DFT results

We ran r2SCAN+rVV10 on the (01-11) surface of Li3LaBi2 [P-3m1] and found that its surface energy is 0.61 J/m². We ran GGA-PBE on the PtTa (010) surface [Cmcm] and found that its surface energy is 1.88 J/m². We ran r²SCAN on the Rh7Ac3Li2 (0001) surface [R-3m] and found that its surface energy is 1.07 J/m². We ran r²SCAN on the (110) surface of MgF2 [Pbcn] and found that its surface energy is 0.81 J/m². We ran GGA-PBE on the chromium disilicide (101) surface [I4/mmm] (spin polarization neglected) and found that its surface energy is 2.24 J/m². When the (0001) surface of KRaBaPt [P3m1] is calculated with r2SCAN+rVV10, the surface energy is 0.18 J/m². When the ZnCdSeS (11-20) surface [P3m1] is calculated with r2SCAN+rVV10, the surface energy is 0.51 J/m². We ran r²SCAN on the (11-20) surface of Zr5CuSn3 [P63/mcm] and found that its surface energy is 1.69 J/m².